DFT results

Compound & Space group & Functional & Remark & Migration barrier for O by vacancies along the easiest path, by HSE06 [eV] \\
\hline
ZnNi$_{9}$O$_{10}$ & P$\bar{1}$ & HSE06 (on a learned potential's structures, which DFT didn't relax again where its forces were small, with any size correction from that potential's own relaxations, and in HSE06's lattice) & here with no correction for the supercell's size & 2.30 \\